Calculations on GaAl2Sb3 in P3m1 (+2.4% biaxial strain in the (10-10) plane) with GW (G0W0 from PBE) yield a computed smallest direct gap of 0.755 eV.
With DFT-LDA, we obtain for Cu₂InAlO₄ in P-3m1, no. 164 ((0001) in-plane biaxial strain of +0.8%) a computed VBM–CBM gap of 0.72 eV.
With HSE06@PBE, we obtain for BAlN₂ in P-4m2, no. 115 a computed VBM–CBM gap of 4.45 eV.
Calculations on a free-standing 2D crystal of TiS₂ (lattice fixed to that of ZrS₂) with r2SCAN meta-GGA yield an average nearest-neighbor distance of 2.491 Å, a thickness d from the bottommost to the topmost atom of 2.584 Å and a mean Ti-site bond distance (CN = 6) of 2.491 Å.